Computed values

[r2SCAN] LaRh2SbP in P4/nmm: PDOS(E_F) of lanthanum 5d orbitals per eV per atom of La = 0.49, PDOS(E_F) of lanthanum 4f orbitals per eV per atom of La = 0.080, PDOS(E_F) of rhodium 4d orbitals per eV per atom of Rh = 0.48, PDOS(E_F) of antimony 5s orbitals per eV per atom of Sb = 0.010, PDOS(E_F) of antimony 5p orbitals per eV per atom of Sb = 0.33, PDOS(E_F) of phosphorus 3p orbitals per eV per atom of P = 0.19
[r2SCAN] Sc5TiP6 in C2/m, monoclinic: PDOS(E_F) of scandium 3d orbitals per eV per atom of Sc = 0.22, PDOS(E_F) of titanium 3d orbitals per eV per atom of Ti = 0.75, PDOS(E_F) of phosphorus 3p orbitals per eV per atom of P = 0.076
[r2SCAN] BaCa5Ag6 in Cmmm: PDOS(E_F) of barium 5d orbitals per eV per atom of Ba = 1.39, PDOS(E_F) of calcium 3d orbitals per eV per atom of Ca = 0.74, PDOS(E_F) of silver 4d orbitals per eV per atom of Ag = 0.033
[r2SCAN] ordered Hf0.5Zr0.5Si in Amm2, orthorhombic: PDOS(E_F) of hafnium 5d orbitals per eV per atom of Hf = 0.34, PDOS(E_F) of zirconium 4d orbitals per eV per atom of Zr = 0.39, PDOS(E_F) of silicon 3p orbitals per eV per atom of Si = 0.058
[r2SCAN] MgPd3As in C2/m, monoclinic: PDOS(E_F) of palladium 4d orbitals per eV per atom of Pd = 0.29, PDOS(E_F) of arsenic 4s orbitals per eV per atom of As = 0.075, PDOS(E_F) of arsenic 4p orbitals per eV per atom of As = 0.52
[r2SCAN] BaIr2Sn2 in I4/mmm, tetragonal: PDOS(E_F) of barium 5d orbitals per eV per atom of Ba = 0.65, PDOS(E_F) of iridium 5d orbitals per eV per atom of Ir = 1.08, PDOS(E_F) of tin 5s orbitals per eV per atom of Sn = 0.064, PDOS(E_F) of tin 5p orbitals per eV per atom of Sn = 0.45
[r2SCAN] KNb4O5F in P4/mmm, tetragonal: PDOS(E_F) of niobium 4d orbitals per eV per atom of Nb = 0.44, PDOS(E_F) of oxygen 2p orbitals per eV per atom of O = 0.027, PDOS(E_F) of fluorine 2p orbitals per eV per atom of F = 0.032
[r2SCAN] Ba4Sr3Ca4 in C2/m, monoclinic: PDOS(E_F) of barium 5d orbitals per eV per atom of Ba = 1.03, PDOS(E_F) of strontium 4d orbitals per eV per atom of Sr = 0.81, PDOS(E_F) of calcium 3d orbitals per eV per atom of Ca = 0.53
[r2SCAN] Cr3Ga in Pm-3n, cubic: PDOS(E_F) of chromium 3d orbitals per eV per atom of Cr = 0.38, PDOS(E_F) of gallium 4s orbitals per eV per atom of Ga = 0.038, PDOS(E_F) of gallium 4p orbitals per eV per atom of Ga = 0.27
[r2SCAN] MgGa2Al in Pnma, orthorhombic: PDOS(E_F) of gallium 4s orbitals per eV per atom of Ga = 0.084, PDOS(E_F) of gallium 4p orbitals per eV per atom of Ga = 0.29, PDOS(E_F) of aluminum 3p orbitals per eV per atom of Al = 0.20
[r2SCAN] ScTi5 in P-62m: PDOS(E_F) of scandium 3d orbitals per eV per atom of Sc = 0.34, PDOS(E_F) of titanium 3d orbitals per eV per atom of Ti = 0.79
[r2SCAN] HfZrTiAg in P4mm, tetragonal: PDOS(E_F) of hafnium 5d orbitals per eV per atom of Hf = 0.74, PDOS(E_F) of zirconium 4d orbitals per eV per atom of Zr = 0.99, PDOS(E_F) of titanium 3d orbitals per eV per atom of Ti = 0.55, PDOS(E_F) of silver 4d orbitals per eV per atom of Ag = 0.035
[r2SCAN] La3Rh2Zn9 in Immm, orthorhombic: PDOS(E_F) of lanthanum 5d orbitals per eV per atom of La = 0.96, PDOS(E_F) of lanthanum 4f orbitals per eV per atom of La = 0.10, PDOS(E_F) of rhodium 4d orbitals per eV per atom of Rh = 0.47, PDOS(E_F) of zinc 3d orbitals per eV per atom of Zn = 0.010
[r2SCAN] Sc3TiCo2 in Cmcm: PDOS(E_F) of scandium 3d orbitals per eV per atom of Sc = 0.60, PDOS(E_F) of titanium 3d orbitals per eV per atom of Ti = 0.74, PDOS(E_F) of cobalt 3d orbitals per eV per atom of Co = 0.32
[r2SCAN] LaCo5Si3 in Cmcm: PDOS(E_F) of lanthanum 5d orbitals per eV per atom of La = 0.36, PDOS(E_F) of lanthanum 4f orbitals per eV per atom of La = 0.048, PDOS(E_F) of cobalt 3d orbitals per eV per atom of Co = 0.49, PDOS(E_F) of silicon 3p orbitals per eV per atom of Si = 0.14
[r2SCAN+rVV10] Y5PtSb2 in Pnma, orthorhombic: PDOS(E_F) of yttrium 4d orbitals per eV per atom of Y = 0.57, PDOS(E_F) of platinum 5d orbitals per eV per atom of Pt = 0.089, PDOS(E_F) of antimony 5s orbitals per eV per atom of Sb = 0.007, PDOS(E_F) of antimony 5p orbitals per eV per atom of Sb = 0.070
[r2SCAN] sigma-Ta2Al in P42/mnm, tetragonal: PDOS(E_F) of tantalum 5d orbitals per eV per atom of Ta = 0.62, PDOS(E_F) of aluminum 3p orbitals per eV per atom of Al = 0.13
[r2SCAN] NbNi2Ir in P4/mmm: PDOS(E_F) of niobium 4d orbitals per eV per atom of Nb = 0.58, PDOS(E_F) of nickel 3d orbitals per eV per atom of Ni = 0.25, PDOS(E_F) of iridium 5d orbitals per eV per atom of Ir = 0.12
[r2SCAN] NbCoPt2 in Pmmn, orthorhombic: PDOS(E_F) of niobium 4d orbitals per eV per atom of Nb = 0.49, PDOS(E_F) of cobalt 3d orbitals per eV per atom of Co = 0.56, PDOS(E_F) of platinum 5d orbitals per eV per atom of Pt = 0.20
[r2SCAN] La2PtGa2 in C2/m, monoclinic: PDOS(E_F) of lanthanum 5d orbitals per eV per atom of La = 0.76, PDOS(E_F) of lanthanum 4f orbitals per eV per atom of La = 0.10, PDOS(E_F) of platinum 5d orbitals per eV per atom of Pt = 0.23, PDOS(E_F) of gallium 4s orbitals per eV per atom of Ga = 0.027, PDOS(E_F) of gallium 4p orbitals per eV per atom of Ga = 0.67
[r2SCAN] YAgGa3 in I-4m2: PDOS(E_F) of yttrium 4d orbitals per eV per atom of Y = 0.41, PDOS(E_F) of silver 4d orbitals per eV per atom of Ag = 0.044, PDOS(E_F) of gallium 4s orbitals per eV per atom of Ga = 0.013, PDOS(E_F) of gallium 4p orbitals per eV per atom of Ga = 0.14
[r2SCAN] ordered Ba0.25Sr0.75In in P4/mmm, tetragonal: PDOS(E_F) of barium 5d orbitals per eV per atom of Ba = 0.38, PDOS(E_F) of strontium 4d orbitals per eV per atom of Sr = 0.33, PDOS(E_F) of indium 5s orbitals per eV per atom of In = 0.048, PDOS(E_F) of indium 5p orbitals per eV per atom of In = 0.48
[r2SCAN] Sr2Au5Sn3 in Ibam, orthorhombic: PDOS(E_F) of strontium 4d orbitals per eV per atom of Sr = 0.42, PDOS(E_F) of gold 5d orbitals per eV per atom of Au = 0.092, PDOS(E_F) of tin 5s orbitals per eV per atom of Sn = 0.055, PDOS(E_F) of tin 5p orbitals per eV per atom of Sn = 0.52
[r2SCAN] SrIrGe in P-6m2, hexagonal: PDOS(E_F) of strontium 4d orbitals per eV per atom of Sr = 0.34, PDOS(E_F) of iridium 5d orbitals per eV per atom of Ir = 0.68, PDOS(E_F) of germanium 4s orbitals per eV per atom of Ge = 0.062, PDOS(E_F) of germanium 4p orbitals per eV per atom of Ge = 0.59